* PdNi3 (space group No. 59): DFT-PBEsol (remark: doubtful: it includes the strain energy of another functional's geometry) formation energy from the elements 0.08 eV/atom
* HfSi3O8 (space group No. 5): optB88-vdW formation energy from the elements -3.11 eV/atom